First-principles data

| Formula | System | Method | Remark | Surface energy γ [J m⁻²] |
|---|---|---|---|---|
| (010) Rh2O3(II)-type Ga2O3 surface | d_slab = 10.0 Å | TM | doubtful: it includes the strain energy of another functional's geometry | 1.78 |
| (10-10) V2GaC MAX phase surface | d_slab = 5.0 Å | rev-vdW-DF2 | doubtful: it includes the strain energy of another functional's geometry | 2.87 |